Computed values

With HSE06 on r²SCAN geometries, we obtain for a Ga atom (bonded to 5 O; 3.90 Å from the defect) at an O vacancy (charge 0; the missing O was bonded to 2 Ga and 2 Zn; nearest metals Ga at 1.5 Å, Ga at 1.7 Å, Zn at 2.5 Å, Zn at 2.6 Å and Ga at 3.3 Å) in amorphous gallium-zinc oxide (5:1 Ga:Zn) (remark: such values missed their lab check; a learned potential made the glass; the sign means little, as η is near 1) a ⁷¹Ga quadrupole coupling constant (C_Q) of -10.5 MHz.
Calculations on an added F atom (bonded to 2 Al at 1.76 to 1.98 Å with an angle of 113°; 4.2 Å into the amorphous Al2O3 from the interface) at an O vacancy with added 2 F (charge 0; 5.6 Å into the amorphous Al2O3 from the interface) in a stack of amorphous Al2O3 on amorphous InGaZnO4 with r²SCAN ΔSCF on HSE06 geometries (remark: atoms' shifts narrowly missed their lab check; one small model of the interface) yield a F 1s core level to amorphous InGaZnO<sub>4</sub> VBM energy separation (calibrated to one measured peak) of 684.10 eV.
With a mean-field microkinetic model on r²SCAN+rVV10//rev-vdW-DF2 (worse than guessing on published processes), we obtain for thermal-mode ALD Mo on Mo(110) (precursor: Mo(PF<sub>3</sub>)<sub>6</sub>, co-reactant: H<sub>2</sub>O<sub>2</sub>) (doses: 10 Pa for 2 s then 100 Pa for 10 s, with 5 s purges) (remark: this model missed its lab check; saturation is unsure, as dense layers rebuild the surface; no growth of Mo, with solid MoO2 favoured; that may be false, as this functional puts deposition too far uphill) a net Mo growth per cycle at 100 °C of 0.00 atoms/nm², a net Mo growth per cycle at 200 °C of 0.00 atoms/nm², a net Mo growth per cycle at 300 °C of 0.00 atoms/nm² and a net Mo growth per cycle at 400 °C of 0.00 atoms/nm².
With LAK on r²SCAN geometries, we obtain for a Zn atom (neighbours O at 2.00, 2.00, 2.03 and 2.05 Å; H at 1.76 Å; nearest metal Zn at 2.99 Å; 1.76 Å from the defect) at interstitial H (charge 0; as H on metal; nearest metals Zn at 1.8 Å, Zn at 1.9 Å, Zn at 2.9 Å, Zn at 2.9 Å and Ga at 3.2 Å) in amorphous In-Ga-Zn oxide (In:Ga:Zn = 1:1:4) (remark: a learned potential made the glass; this form is never the stable one in HSE06) a s-projected atomic spin population (PAW sphere) of -0.011 electrons, a spin-up minus spin-down p occupancy of the atom's PAW sphere of -0.004 electrons and a d-orbital spin population in the atom's PAW sphere of 0.068 electrons.